Relaxed structures from a DFT study of these cases:
- Pt on Si's site with added H near the interface of HfO2/SiO2 on Si0.75Ge0.25(001) strained to Si
- Pt on Si's site near the interface of HfO2/SiO2 on Si0.75Ge0.25(001) strained to Si

They can include metastable forms and reference structures, such as a clean host or a free molecule. Learned potentials proposed many of the starting structures, and made any amorphous part.

A periodic cell (Ge22H5Hf33O130PtSi99, net moment 1 μB), relaxed in HSE06:
290
Lattice="10.8885 0 0 0 10.8885 0 1.0626 -0.3853 38.1647" pbc="T T T"
O 2.833 2.76 0.101
Si 4.037 3.854 0.231
O 8.304 8.133 0.151
Si 9.47 9.264 0.209
Si 1.589 1.74 0.337
Si 1.992 7.061 0.295
Si 4.059 9.39 0.287
Si 7.197 6.98 0.409
Si 7.489 1.796 0.499
Si 9.124 3.561 0.503
Si 0.236 8.133 1.502
Si 8.506 0.045 1.638
Ge 2.819 0.053 1.554
Si 5.663 2.769 1.612
Si 3.06 5.504 1.636
Ge 5.576 8.177 1.635
Ge 8.29 5.385 1.743
Ge 0.054 2.747 1.77
Si 4.285 1.375 2.943
Ge 1.545 4.212 2.993
Si 9.801 6.787 2.96
Si 1.505 9.516 2.972
Ge 7.008 9.613 2.97
Si 6.896 4.082 3.134
Si 4.322 6.799 3.111
Si 9.753 1.284 3.177
Ge 8.393 8.156 4.343
Si 5.604 0.044 4.371
Ge 2.915 2.734 4.356
Si 8.329 2.708 4.418
Si 0.189 5.506 4.431
Si 2.898 8.196 4.364
Si 5.634 5.462 4.51
Si 0.246 10.835 4.47
Si 1.553 6.853 5.749
Si 1.57 1.362 5.799
Si 6.968 1.363 5.752
Si 4.241 4.101 5.783
Si 9.714 4.093 5.761
Si 7.03 6.819 5.806
Si 9.731 9.514 5.774
Si 4.269 9.554 5.751
Ge 8.347 -0.003 7.14
Ge 5.598 2.712 7.138
Si 11.063 2.726 7.138
Si 5.642 8.191 7.124
Si 2.952 0.04 7.159
Ge 2.884 5.477 7.158
Si 8.404 5.473 7.158
Ge 11.058 8.144 7.173
Si 9.723 1.367 8.533
Si 1.495 4.098 8.52
Ge 6.988 4.124 8.52
Si 4.297 6.844 8.511
Si 7 9.496 8.531
Ge 1.554 9.57 8.544
Si 4.279 1.365 8.577
Si 9.713 6.793 8.599
Si 5.679 -0.02 9.893
Si 11.042 0.019 9.926
Si 2.918 2.81 9.861
Si 11.07 5.427 9.949
Si 5.641 5.516 9.898
Si 8.35 8.177 9.943
Ge 8.326 2.709 9.961
Ge 2.951 8.172 9.959
Si 1.579 1.397 11.15
Si 4.313 4.143 11.237
Si 9.675 4.111 11.305
Si 1.555 6.78 11.315
Si 6.988 6.82 11.296
Si 4.362 9.556 11.294
Si 9.682 9.555 11.341
Si 6.953 1.297 11.35
H 4.779 1.891 11.602
Ge 11.052 2.652 12.539
Ge 2.967 0.096 12.554
Pt 5.626 2.741 12.673
Si 3.013 5.505 12.712
Ge 8.3 5.451 12.729
Ge 5.681 8.184 12.745
Si 11.076 8.159 12.693
Si 8.308 -0.004 12.839
Ge 1.572 4.059 13.873
Si 1.632 9.56 13.866
Si 4.36 1.294 14.085
Si 9.767 1.335 14.079
Si 9.73 6.833 14.078
Si 6.932 4.058 14.174
Si 4.26 6.89 14.189
Ge 7.023 9.506 14.36
Si 2.677 2.491 15.214
Si 10.932 5.209 15.227
Si 0.558 0.164 15.284
Si 8.703 2.999 15.333
Si 3.245 8.736 15.349
Si 5.036 10.376 15.432
Si 5.876 5.748 15.47
Si 8.261 7.83 15.641
O 1.618 1.339 15.685
O 9.842 4.099 15.801
O 7.06 6.776 15.926
H 0.812 5.825 16.328
O 3.056 3.289 16.574
O 8.187 2.207 16.669
O 11.211 10.253 16.702
H 5.293 -0.124 16.848
O 2.466 8.623 16.82
O 5.128 5.405 16.88
O 8.92 8.083 17.127
Si 1.286 9.362 17.676
Si 2.591 3.377 18.117
O 6.476 3.541 18.068
Si 7.867 2.72 18.165
O 1.073 3.982 18.237
O 10.057 5.921 18.169
Si 5.316 4.644 18.28
Si 9.801 7.506 18.369
O 11.225 8.267 18.39
O 2.669 1.903 18.744
O 9.226 3.485 18.653
O 3.827 4.209 18.783
Si 10.509 4.495 18.81
O 1.985 10.262 18.825
O 7.475 1.499 19.123
O 5.941 5.565 19.458
Si 2.065 0.749 19.677
O 9.02 7.743 19.797
O 11.445 1.243 20.043
O 6.662 10.073 20.134
Si 7.529 0.544 20.41
O 10.721 4.725 20.383
O 9.12 0.246 20.616
O 2.924 0.576 21.026
Si 6.375 5.182 20.971
Si 10.388 1.019 21.215
O 7.815 4.53 21.254
Si 9.193 7.98 21.393
Hf 5.993 8.792 21.454
O 5.269 4.158 21.602
O 6.368 6.654 21.671
O 7.063 1.206 21.797
O 3.241 5.758 21.834
O 10.35 8.94 21.786
Hf 9.707 4.456 21.987
O 4.151 8.226 22.047
O 10.032 2.405 22.055
O 9.312 6.567 22.237
O 7.844 8.551 22.203
O 2.844 3.147 22.334
O 1.554 7.706 22.313
Si 3.878 4.368 22.358
O 11.045 0.274 22.497
Si 3.012 7.188 22.535
O 5.413 10.251 22.738
Hf 3.129 1.034 22.936
O 11.269 4.8 23.313
Hf 0.697 9.233 23.295
O 2.593 9.957 23.446
Hf 7.569 6.627 23.489
Hf 6.573 0.843 23.684
O 4.884 1.931 23.735
O 1.58 1.817 23.885
O 3.833 4.598 24.013
O 6.462 5.002 23.991
Hf 10.431 1.54 24.11
O 8.847 4.859 24.11
O 8.401 1.979 24.163
O 3.343 7.208 24.208
O 5.874 7.601 24.214
Hf 1.837 3.827 24.339
Hf 4.441 9.188 24.288
O 11.456 7.824 24.824
Hf 10.417 6.029 24.89
O 8.72 7.434 24.946
O 10.634 10.609 24.895
O 6.214 10.15 25.055
O 3.706 0.327 25.232
Hf 7.493 3.602 25.177
Hf 5.034 5.912 25.154
O 10.997 3.059 25.421
O 1.368 5.479 25.618
O 6.568 1.672 25.688
Hf 4.53 2.183 25.868
O 2.707 3.002 26.054
O 5.578 4.002 26.096
Hf 2.149 7.311 26.172
O 3.702 8.769 26.187
O 6.691 6.261 26.493
O 3.746 6.02 26.671
O 8.604 9.759 26.682
O 9.78 5.989 26.767
Hf 6.821 -0.252 26.915
Hf 8.294 7.572 26.944
Hf 10.522 10.421 26.949
O 1.452 0.766 27.019
O 1.275 9.114 27.034
O 7.979 3.746 27.073
Hf 3.014 10.464 27.072
O 9.924 1.448 27.204
Hf 0.93 2.703 27.319
O 4.686 0.892 27.51
O 6.499 8.816 27.722
Hf 6.504 4.909 28.059
O 1.935 6.893 28.228
O 9.968 7.924 28.183
O 7.255 1.131 28.343
O 10.38 3.905 28.362
Hf 8.867 2.489 28.54
O 2.234 3.776 28.481
O 4.901 3.673 28.632
Hf 3.372 5.459 28.653
O 8.019 6.164 28.707
Hf 9.951 5.848 28.906
O 5.21 6.389 29.007
O 2.766 9.707 29.035
O 10.615 10.319 29.029
Hf 0.825 8.501 29.136
Hf 5.589 1.873 29.36
O 0.914 1.858 29.52
O 7.291 3.454 29.57
Hf 5.762 8.325 29.55
O 5.398 10.475 29.809
O 3.724 1.498 30.058
O 11.059 6.926 30.272
O 9.26 1.86 30.429
Hf 2.349 2.959 30.361
O 2.887 5.095 30.536
O 7.373 8.205 30.533
Hf 10.886 0.474 30.741
Hf 3.604 10.357 30.683
O 9.536 4.635 30.914
O 0.895 9.346 31.044
O 4.408 8.473 31.057
O 5.848 2.482 31.404
Hf 7.922 3.227 31.558
O 1.94 0.833 31.76
O 1.058 3.673 31.823
Si 10.577 4.481 32.127
Si 7.709 8.396 32.099
O 3.504 3.375 32.22
O 7.068 4.909 32.243
Hf 11.155 7.851 32.299
O 9.874 0.084 32.436
O 2.393 7.201 32.419
O 9.166 7.833 32.357
O 7.461 9.939 32.48
Hf 2.511 5.174 32.615
Si 4.823 2.585 32.671
O 7.809 1.693 32.794
O 11.236 5.797 32.774
O 6.503 7.577 32.913
O 3.209 9.827 32.86
O 4.244 1.106 33.038
Si 8.407 0.234 33.084
Si 2.737 0.46 33.148
O 4.728 5.94 33.102
Hf 4.052 7.94 33.12
O 9.768 3.57 33.235
Si 6.375 5.928 33.249
O 5.421 3.296 34.01
O 11.181 8.699 34.094
O 1.913 0.77 34.463
O 2.437 5.188 34.576
O 8.259 0.05 34.707
O 7.183 5.831 34.662
Si 9.978 3.414 34.893
O 3.416 7.596 34.976
O 11.503 2.867 35.237
O 8.791 2.48 35.425
O 9.622 4.888 35.436
O 9.259 7.443 35.408
O 3.48 2.512 35.493
Si 5.103 2.771 35.535
Si 10.753 8.118 35.526
Si 1.948 1.937 35.595
Si 8.481 6.042 35.623
Si 2.44 6.436 35.597
Si 7.8 1.221 35.715
O 6.19 1.549 35.663
O 11.824 6.966 35.883
O 5.433 3.759 36.791
O 10.805 9.187 36.779
O 1.858 1.24 37.052
O 2.843 5.862 37.067
O 7.861 5.975 37.12
O 8.109 0.761 37.222
H 5.774 9.579 37.247
H 10.678 3.609 37.348
O 4.003 7.915 37.982

A periodic cell (Ge22H5Hf33O130PtSi99, charge -1), relaxed in HSE06:
290
Lattice="10.8885 0 0 0 10.8885 0 1.0626 -0.3853 38.1647" pbc="T T T"
O 2.825 2.749 0.077
O 8.296 8.123 0.128
Si 4.026 3.846 0.233
Si 9.459 9.257 0.212
Si 1.582 1.732 0.338
Si 1.981 7.055 0.301
Si 4.048 9.38 0.288
Si 7.188 6.975 0.412
Si 7.477 1.789 0.504
Si 9.112 3.553 0.503
Si 0.225 8.126 1.504
Ge 2.808 0.044 1.555
Si 8.491 0.035 1.638
Si 5.65 2.761 1.612
Si 3.048 5.494 1.636
Ge 5.566 8.17 1.636
Ge 8.28 5.378 1.744
Ge 10.934 2.74 1.768
Si 4.274 1.369 2.944
Ge 1.536 4.202 2.997
Si 9.79 6.781 2.963
Si 1.493 9.508 2.974
Ge 6.997 9.604 2.974
Si 6.884 4.075 3.135
Si 4.313 6.787 3.11
Si 9.741 1.277 3.174
Ge 8.382 8.149 4.348
Si 5.591 0.038 4.371
Ge 2.906 2.725 4.359
Si 8.316 2.698 4.418
Si 0.178 5.497 4.432
Si 2.886 8.182 4.361
Si 5.623 5.454 4.514
Si 0.229 10.826 4.468
Si 4.257 9.54 5.744
Si 1.554 1.353 5.794
Si 6.955 1.355 5.756
Si 4.231 4.093 5.789
Si 9.701 4.086 5.761
Si 1.542 6.843 5.753
Si 7.02 6.812 5.811
Si 9.717 9.508 5.781
Si 2.93 0.018 7.142
Ge 8.335 -0.008 7.149
Ge 5.592 2.708 7.144
Si 11.052 2.719 7.136
Si 5.633 8.19 7.126
Ge 2.874 5.47 7.163
Si 8.394 5.466 7.16
Ge 11.046 8.134 7.177
Si 9.71 1.372 8.537
Si 1.484 4.088 8.522
Ge 6.985 4.122 8.528
Si 4.293 6.841 8.51
Si 6.983 9.495 8.546
Si 4.254 1.338 8.55
Si 9.703 6.785 8.609
Ge 1.54 9.559 8.55
Si 2.893 2.761 9.837
Si 5.647 -0.016 9.889
Si 11.013 0.004 9.922
Si 5.596 5.486 9.896
Ge 8.3 2.682 9.97
Si 11.059 5.415 9.961
Ge 2.942 8.161 9.959
Si 8.328 8.16 9.955
Si 1.557 1.373 11.141
Si 4.35 4.003 11.207
Si 6.82 1.381 11.349
Si 9.653 4.107 11.316
Si 1.571 6.753 11.328
Si 6.975 6.785 11.31
Si 4.346 9.554 11.291
Si 9.649 9.559 11.354
H 6.502 4.013 11.949
Ge 2.989 0.127 12.547
Ge 11.052 2.655 12.533
Si 3.065 5.441 12.681
Ge 5.684 8.187 12.737
Si 11.098 8.178 12.688
Si 8.248 0.055 12.799
Pt 5.716 2.881 12.765
Ge 8.351 5.494 12.789
Si 1.651 9.584 13.847
Ge 1.598 4.042 13.866
Si 4.4 1.354 14.041
Si 9.753 1.339 14.065
Si 9.785 6.872 14.116
Si 4.271 6.871 14.172
Si 7.038 4.128 14.291
Ge 7.021 9.543 14.342
Si 2.685 2.448 15.203
Si 10.996 5.22 15.237
Si 0.55 0.164 15.269
Si 3.254 8.729 15.317
Si 8.784 3.019 15.375
Si 5.013 10.399 15.385
Si 5.912 5.806 15.49
Si 8.278 7.888 15.641
O 1.576 1.355 15.715
O 9.948 4.091 15.867
O 7.044 6.883 15.973
H 0.899 5.833 16.327
O 3.064 3.275 16.563
O 8.269 2.201 16.707
O 11.207 10.241 16.691
H 5.258 -0.136 16.816
O 2.478 8.622 16.804
O 5.146 5.447 16.895
O 8.941 8.125 17.142
Si 1.301 9.363 17.649
Si 2.611 3.379 18.098
O 6.505 3.556 18.055
Si 7.896 2.736 18.173
O 10.075 5.94 18.169
O 1.097 3.991 18.257
Si 5.336 4.651 18.265
Si 9.823 7.528 18.36
O 11.251 8.278 18.406
O 9.238 3.511 18.701
O 2.687 1.915 18.756
O 3.851 4.205 18.774
Si 10.532 4.516 18.803
O 1.998 10.267 18.808
O 7.486 1.529 19.149
O 5.954 5.557 19.466
Si 2.074 0.749 19.656
O 9.042 7.747 19.804
O 0.566 1.242 20.037
O 6.673 10.085 20.141
Si 7.54 0.556 20.414
O 10.742 4.757 20.385
O 9.127 0.247 20.632
O 2.924 0.573 21.021
Si 6.376 5.178 20.974
Si 10.403 1.022 21.21
O 7.818 4.539 21.285
Si 9.201 7.98 21.394
Hf 6 8.789 21.44
O 5.272 4.153 21.611
O 6.36 6.65 21.679
O 7.07 1.212 21.806
O 3.244 5.762 21.837
O 10.342 8.95 21.814
Hf 9.724 4.463 21.97
O 10.046 2.408 22.055
O 4.158 8.229 22.064
O 9.325 6.571 22.25
O 7.842 8.54 22.2
O 2.84 3.151 22.334
O 1.559 7.712 22.316
Si 3.878 4.368 22.357
O 11.069 0.282 22.493
Si 3.016 7.19 22.538
O 5.429 10.242 22.736
Hf 3.125 1.036 22.92
O 11.273 4.801 23.317
Hf 0.704 9.24 23.3
O 2.604 9.962 23.45
Hf 7.571 6.617 23.482
Hf 6.576 0.84 23.683
O 4.881 1.922 23.732
O 1.588 1.82 23.892
O 3.834 4.595 24.014
O 6.463 4.996 23.997
Hf 10.437 1.545 24.101
O 8.85 4.859 24.118
O 8.406 1.977 24.168
O 3.343 7.205 24.212
O 5.877 7.592 24.224
Hf 1.84 3.828 24.341
Hf 4.449 9.184 24.283
O 11.459 7.829 24.827
Hf 10.417 6.033 24.885
O 8.716 7.433 24.945
O 10.636 10.613 24.893
O 6.217 10.146 25.056
O 3.712 0.324 25.244
Hf 7.499 3.601 25.177
Hf 5.037 5.909 25.156
O 10.999 3.057 25.422
O 1.366 5.481 25.62
O 6.568 1.67 25.687
Hf 4.53 2.179 25.863
O 2.71 3.003 26.058
O 5.581 3.999 26.103
Hf 2.152 7.311 26.172
O 3.704 8.767 26.188
O 6.69 6.261 26.498
O 3.747 6.017 26.673
O 8.606 9.759 26.682
O 9.78 5.991 26.765
Hf 6.824 -0.251 26.913
Hf 8.295 7.57 26.941
Hf 10.525 10.422 26.946
O 1.455 0.764 27.02
O 1.277 9.114 27.036
O 7.981 3.745 27.075
Hf 3.019 10.462 27.073
O 9.926 1.447 27.208
Hf 0.932 2.702 27.318
O 4.69 0.896 27.514
O 6.498 8.82 27.723
Hf 6.504 4.907 28.059
O 1.938 6.894 28.23
O 9.969 7.924 28.182
O 7.257 1.131 28.344
O 10.382 3.905 28.36
Hf 8.869 2.49 28.541
O 2.233 3.777 28.481
O 4.899 3.677 28.638
Hf 3.373 5.458 28.654
O 8.02 6.161 28.708
Hf 9.951 5.848 28.904
O 5.21 6.39 29.008
O 2.767 9.707 29.039
O 10.616 10.318 29.027
Hf 0.825 8.5 29.137
Hf 5.588 1.872 29.36
O 0.913 1.857 29.518
Hf 5.759 8.326 29.549
O 7.29 3.452 29.57
O 5.4 10.478 29.813
O 3.722 1.499 30.055
O 11.06 6.923 30.269
O 9.261 1.86 30.429
Hf 2.347 2.959 30.36
O 2.885 5.094 30.536
O 7.37 8.202 30.53
Hf 10.884 0.472 30.741
Hf 3.606 10.359 30.686
O 9.534 4.635 30.91
O 0.887 9.344 31.044
O 4.407 8.474 31.056
O 5.844 2.483 31.402
Hf 7.92 3.226 31.559
O 1.937 0.829 31.756
O 1.053 3.671 31.82
Si 10.573 4.478 32.125
Si 7.705 8.391 32.096
O 3.498 3.371 32.219
O 7.062 4.909 32.237
O 9.163 7.826 32.35
Hf 11.152 7.849 32.303
O 9.87 0.082 32.433
O 2.388 7.199 32.416
O 7.46 9.934 32.475
Hf 2.506 5.172 32.617
Si 4.819 2.583 32.67
O 7.803 1.686 32.784
O 11.232 5.794 32.771
O 6.499 7.574 32.91
O 3.203 9.824 32.858
O 4.24 1.101 33.026
Si 8.402 0.23 33.083
Si 2.732 0.458 33.147
O 4.723 5.938 33.097
Hf 4.046 7.937 33.123
O 9.759 3.568 33.228
Si 6.37 5.925 33.248
O 5.416 3.293 34.007
O 11.17 8.7 34.091
O 1.905 0.766 34.458
O 2.435 5.186 34.573
O 8.251 0.047 34.702
O 7.176 5.826 34.658
Si 9.97 3.41 34.892
O 3.409 7.591 34.972
O 11.497 2.863 35.224
O 8.779 2.476 35.41
O 9.615 4.886 35.426
O 9.25 7.439 35.395
O 3.471 2.508 35.476
Si 5.095 2.768 35.536
Si 10.742 8.117 35.526
Si 1.941 1.933 35.594
Si 8.474 6.039 35.625
Si 2.432 6.431 35.6
Si 7.791 1.217 35.716
O 6.181 1.542 35.651
O 11.813 6.959 35.864
O 5.425 3.755 36.786
O 10.798 9.181 36.775
O 1.85 1.234 37.045
O 2.829 5.858 37.065
O 7.852 5.969 37.116
O 8.102 0.759 37.217
H 5.76 9.568 37.243
H 10.654 3.591 37.339
O 3.994 7.904 37.972

A periodic cell (Ge22H5Hf33O130PtSi99, charge -1, net moment 2 μB), relaxed in HSE06:
290
Lattice="10.8885 0 0 0 10.8885 0 1.0626 -0.3853 38.1647" pbc="T T T"
O 2.844 2.76 0.083
O 8.315 8.131 0.133
Si 4.045 3.858 0.237
Si 9.476 9.267 0.216
Si 1.601 1.742 0.345
Si 2 7.067 0.306
Si 4.069 9.39 0.294
Si 7.206 6.984 0.417
Si 7.498 1.798 0.509
Si 9.134 3.561 0.508
Si 0.246 8.139 1.51
Si 8.513 0.045 1.646
Ge 2.831 0.055 1.56
Si 5.674 2.776 1.617
Si 3.067 5.507 1.644
Ge 5.586 8.181 1.644
Ge 8.301 5.388 1.747
Ge 0.067 2.751 1.776
Si 4.3 1.381 2.946
Ge 1.556 4.214 3.006
Si 9.811 6.789 2.967
Si 1.517 9.521 2.982
Ge 7.02 9.613 2.984
Si 6.909 4.088 3.143
Si 4.332 6.801 3.12
Si 9.765 1.287 3.184
Si 5.617 0.052 4.377
Ge 2.938 2.74 4.361
Si 8.342 2.71 4.428
Si 0.197 5.509 4.441
Si 2.91 8.2 4.375
Ge 8.406 8.155 4.356
Si 5.646 5.468 4.521
Si 0.258 10.841 4.48
Si 1.596 1.369 5.801
Si 6.979 1.369 5.764
Si 4.256 4.107 5.798
Si 9.725 4.096 5.777
Si 7.041 6.822 5.824
Si 1.562 6.856 5.759
Si 9.742 9.517 5.783
Si 4.284 9.563 5.759
Ge 8.363 0.003 7.148
Si 0.215 2.737 7.137
Si 5.66 8.211 7.136
Si 2.97 0.049 7.169
Ge 5.614 2.72 7.156
Ge 2.9 5.489 7.169
Si 8.4 5.463 7.18
Ge 11.068 8.147 7.182
Si 9.767 1.374 8.512
Si 1.527 4.104 8.544
Si 4.316 6.862 8.514
Ge 1.573 9.573 8.547
Si 4.294 1.371 8.597
Ge 6.995 4.115 8.566
Si 9.717 6.792 8.604
Si 7.006 9.523 8.557
Si 5.697 0.017 9.93
Si 11.05 0.011 9.918
Ge 8.369 2.659 9.947
Si 2.94 2.803 9.894
Si 5.596 5.506 9.911
Si 8.353 8.174 9.948
Si 11.08 5.437 9.957
Ge 2.966 8.185 9.964
Si 1.576 1.394 11.147
Si 9.68 4.107 11.294
Si 4.291 4.159 11.309
Si 1.549 6.81 11.323
Si 6.977 6.813 11.289
Si 9.7 9.54 11.345
Si 4.372 9.578 11.303
Si 7.007 1.318 11.388
H 6.485 3.722 11.671
Ge 11.054 2.654 12.539
Ge 2.995 0.14 12.552
Pt 5.666 2.775 12.671
Si 2.969 5.533 12.697
Ge 8.323 5.472 12.726
Ge 5.68 8.185 12.744
Si 11.1 8.19 12.692
Si 8.333 -0.038 12.798
Ge 1.585 4.045 13.88
Si 1.654 9.6 13.865
Si 9.758 1.314 14.059
Si 4.376 1.374 14.092
Si 9.754 6.851 14.072
Si 6.96 4.079 14.15
Si 4.238 6.894 14.179
Ge 7.021 9.518 14.35
Si 2.662 2.453 15.226
Si 10.926 5.194 15.21
Si 0.543 0.175 15.286
Si 8.7 2.982 15.305
Si 3.256 8.75 15.337
Si 5.863 5.747 15.44
Si 5.027 10.405 15.397
Si 8.252 7.832 15.618
O 1.541 1.379 15.756
O 9.824 4.095 15.796
O 7.06 6.761 15.905
H 0.788 5.804 16.33
O 3.051 3.287 16.576
O 8.175 2.208 16.657
O 11.185 10.234 16.695
H 5.284 -0.136 16.828
O 2.468 8.629 16.818
O 5.137 5.394 16.869
O 8.899 8.073 17.126
Si 1.276 9.355 17.655
Si 7.864 2.714 18.149
Si 2.588 3.378 18.108
O 6.468 3.529 18.099
O 1.069 3.979 18.25
O 10.042 5.917 18.18
Si 5.31 4.641 18.266
Si 9.792 7.505 18.352
O 11.22 8.259 18.387
O 9.22 3.476 18.659
O 2.669 1.911 18.761
O 3.822 4.214 18.785
Si 10.502 4.489 18.799
O 1.962 10.26 18.82
O 7.491 1.485 19.114
O 5.931 5.567 19.454
Si 2.05 0.746 19.66
O 9.02 7.744 19.798
O 11.433 1.245 20.042
O 6.659 10.071 20.137
Si 7.526 0.543 20.403
O 10.71 4.716 20.381
O 9.11 0.235 20.642
O 2.903 0.567 21.022
Si 6.362 5.177 20.959
Si 10.384 1.015 21.216
O 7.803 4.532 21.266
Si 9.187 7.974 21.389
Hf 5.988 8.781 21.44
O 5.26 4.153 21.601
O 6.35 6.645 21.673
O 7.047 1.212 21.788
O 3.231 5.758 21.837
O 10.333 8.939 21.809
Hf 9.701 4.452 21.975
O 10.026 2.399 22.063
O 4.146 8.225 22.064
O 9.309 6.562 22.241
O 7.831 8.536 22.199
O 2.83 3.147 22.333
O 1.547 7.706 22.318
Si 3.869 4.365 22.354
O 11.053 0.275 22.497
Si 3.005 7.185 22.54
O 5.418 10.239 22.733
Hf 3.112 1.031 22.92
O 11.26 4.796 23.315
Hf 0.691 9.234 23.299
Hf 7.56 6.615 23.48
O 2.591 9.957 23.45
Hf 6.564 0.84 23.671
O 4.87 1.919 23.727
O 1.575 1.817 23.89
O 3.826 4.591 24.011
O 6.453 4.992 23.994
Hf 10.426 1.54 24.105
O 8.838 4.855 24.117
O 8.394 1.973 24.164
O 3.333 7.2 24.213
O 5.867 7.589 24.221
Hf 1.829 3.825 24.337
Hf 4.439 9.181 24.281
O 11.448 7.825 24.828
Hf 10.409 6.028 24.884
O 8.708 7.429 24.942
O 10.629 10.609 24.897
O 6.209 10.146 25.051
O 3.702 0.322 25.241
Hf 7.487 3.597 25.177
Hf 5.027 5.905 25.155
O 10.991 3.054 25.423
O 1.359 5.478 25.617
O 6.558 1.668 25.681
Hf 4.521 2.176 25.86
O 2.7 3.001 26.056
O 5.571 3.996 26.102
Hf 2.143 7.308 26.171
O 3.696 8.764 26.186
O 6.683 6.259 26.497
O 3.739 6.014 26.673
O 8.599 9.758 26.681
O 9.774 5.99 26.765
Hf 6.817 -0.251 26.908
Hf 8.289 7.569 26.939
Hf 10.518 10.419 26.949
O 1.448 0.763 27.023
O 1.271 9.112 27.036
O 7.973 3.743 27.073
Hf 3.012 10.46 27.072
O 9.92 1.445 27.208
Hf 0.928 2.701 27.319
O 4.682 0.895 27.512
O 6.491 8.821 27.721
Hf 6.499 4.907 28.06
O 1.931 6.892 28.229
O 9.964 7.925 28.18
O 7.25 1.132 28.339
O 10.376 3.905 28.36
Hf 8.863 2.489 28.541
O 2.229 3.777 28.482
O 4.896 3.678 28.642
Hf 3.369 5.459 28.656
O 8.015 6.162 28.708
Hf 9.948 5.849 28.904
O 5.206 6.392 29.008
O 2.764 9.706 29.039
O 10.612 10.318 29.03
Hf 0.821 8.5 29.138
Hf 5.585 1.872 29.361
O 0.912 1.858 29.521
O 7.289 3.454 29.57
Hf 5.758 8.329 29.55
O 5.397 10.48 29.814
O 3.719 1.499 30.057
O 11.055 6.925 30.27
O 9.258 1.859 30.427
Hf 2.347 2.961 30.363
O 2.883 5.095 30.538
O 7.37 8.208 30.532
Hf 10.884 0.474 30.743
Hf 3.601 10.359 30.686
O 9.536 4.634 30.913
O 0.891 9.345 31.045
O 4.406 8.475 31.057
O 5.845 2.484 31.403
Hf 7.92 3.228 31.56
O 1.937 0.831 31.761
O 1.056 3.672 31.825
Si 10.575 4.48 32.129
Si 7.708 8.396 32.098
O 3.503 3.375 32.221
O 7.066 4.912 32.242
Hf 11.155 7.851 32.306
O 9.872 0.086 32.436
O 2.392 7.2 32.419
O 9.166 7.832 32.351
O 7.462 9.939 32.481
Hf 2.509 5.174 32.622
Si 4.822 2.585 32.673
O 7.806 1.691 32.787
O 11.235 5.797 32.773
O 6.503 7.578 32.912
O 3.205 9.827 32.86
O 4.243 1.103 33.029
Si 8.405 0.235 33.088
O 4.729 5.941 33.102
Hf 4.05 7.94 33.125
Si 2.735 0.46 33.151
O 9.765 3.571 33.234
Si 6.376 5.929 33.252
O 5.423 3.295 34.009
O 11.177 8.703 34.093
O 1.913 0.771 34.465
O 2.441 5.192 34.578
O 8.256 0.052 34.708
O 7.185 5.832 34.661
Si 9.979 3.416 34.897
O 3.414 7.598 34.974
O 11.506 2.868 35.229
O 8.789 2.481 35.417
O 9.623 4.892 35.431
O 9.259 7.446 35.399
O 3.481 2.515 35.48
Si 5.105 2.774 35.541
Si 10.751 8.123 35.53
Si 1.951 1.939 35.601
Si 8.482 6.045 35.63
Si 2.44 6.438 35.605
Si 7.801 1.223 35.724
O 6.191 1.549 35.66
O 11.821 6.964 35.87
O 5.437 3.766 36.788
O 10.811 9.189 36.778
O 1.865 1.243 37.053
O 2.842 5.869 37.071
O 7.864 5.979 37.122
O 8.116 0.765 37.225
H 5.782 9.576 37.249
H 10.677 3.6 37.344
O 4.016 7.913 37.976
